DFT results

MgBeGe2P4 (I-4) | r²SCAN (remark: without LO-TO splitting) | maximum zone-center phonon frequency (no LO-TO splitting): 521 1/cm
Na2GaI3 (Immm) | TASK | orientationally averaged effective hole mass (harmonic average): 0.636 m_0
CaMg2Hg2 (I4/mmm), lattice parameters set to CaMg2Au2 values | GGA-PBEsol (remark: without LO-TO splitting) | maximum zone-center phonon frequency (no LO-TO splitting): 308 1/cm
Ti3C2N (P-3m1) | r²SCAN | incompressibility: 274 GPa
erbium dialuminide (ErAl2) (P6/mmm) | HSE (remark: doubtful) | density of states N(E) averaged over approximately E_F ± 0.2 eV: 0.312 states/eV per atom | spin polarization P close to the Fermi level: -5.39 %
CdAl4As4Te (R3m) | GGA-PBEsol | C13: 36.51 GPa | C33: 128.6 GPa | C44: 25.19 GPa | Poisson's ratio (Voigt–Reuss–Hill average): 0.292 | isotropic aggregate V_P: 4.932 km/s | polycrystalline transverse sound velocity: 2.674 km/s
wurtzite cadmium(II) sulfide (P63mc), under uniaxial strain of +1% in the [1-100] direction | PBEsol on HSE06 bands+SOC | direction-averaged μ_e at 300 K: 386.1 cm²/Vs | longitudinal electron mobility (parallel to stress, 300 K): 395.9 cm²/Vs | average μ_e perpendicular to the stress direction at T = 300 K: 381.2 cm²/Vs | orientation-averaged mobility of holes at 300 K: 26.90 cm²/Vs | μ_p (∥ stress, 300 K): 20.76 cm²/Vs | mean hole mobility transverse to the applied stress at 300 K: 29.97 cm²/Vs; vs measured: unstrained CdS (P63mc): electron mobility = 300 cm²/(V s) (298 K); unstrained CdS (wurtzite, P63mc): hole mobility = 50 cm²/(V s) (300 K)
Sc3GaO (P63/mmc) | GGA-PBEsol | lowest zone-center optical phonon frequency (negative if imaginary): 79.77 1/cm
M'-yttrium orthotantalate (P2/c), (100)-plane biaxial strain: +1% | r²SCAN | static k value: 16.4
Al3NPAs (Imm2), under uniaxial strain of +1% in the [010] direction | r²SCAN | strain energy: 0.808 meV/atom | uniaxial stress (+ tensile, − compressive): 1.528 GPa
VMnGa (I4mm) | GGA-PBEsol | incompressibility: 200 GPa
Cu2InGaTe4 (I-42m), (001)-plane biaxial strain: +1.5% | N12 | lowest zone-center optical phonon frequency (negative if imaginary): 51.94 1/cm
LiBa2RuO6 (Fm-3m) | GGA-PBEsol | Poisson's ratio (Voigt–Reuss–Hill average): 0.281 | isotropic aggregate V_P: 5.113 km/s | polycrystalline transverse sound velocity: 2.824 km/s | Debye temperature from elastic wave velocities: 401.5 K
TiTaNb2 (F-43m) | BEEF-vdW | C44: 35.82 GPa | Poisson's ratio (Voigt–Reuss–Hill average): 0.395 | isotropic aggregate V_P: 4.660 km/s | polycrystalline transverse sound velocity: 1.938 km/s | Debye temperature from elastic wave velocities: 249.5 K
LaPtSi2 (R-3m) | PET-OMAD-S (machine-learned potential) | enthalpy of formation: -1.03 eV/atom
CaTl2SiSe4 (I-42m) | DD-RSH-CAM+SOC | calculated E_g^dir: 1.477 eV
RhGe2 (I4/mcm) | GGA-PBEsol | lowest zone-center optical phonon frequency (negative if imaginary): 99.12 1/cm
Al5C3N (P63mc) | vdW-DF3-opt2 | calculated E_g^dir: 1.589 eV
CaAuInGa (C2/m), 4.5 GPa | HSE | density of states N(E) averaged over approximately E_F ± 0.2 eV: 0.235 states/eV per atom
CsNbTeO6 (P312) | r²SCAN | static k value: 10.5
ordered Mg0.75Zn0.25O (Pmm2), (001)-plane biaxial strain: +3% | rigid-ion Morse (force field) | strain energy: 8.330 meV/atom | mean biaxial stress (tension positive): 3.819 GPa
Be2Al2Si2P3N3 (P1) | GGA-PBEsol (remark: doubtful) | orientationally averaged effective hole mass (harmonic average): 0.645 m_0
Mn3Fe5 (R32) | r²SCAN | a-axis length: 6.851 Å | c-axis length: 7.799 Å | ρ_calc: 6.979 g cm⁻³ | average nearest-neighbour interatomic distance: 2.430 Å
YNaSe2 (P-3m1) | DFT-LDA | calculated E_g^dir: 2.398 eV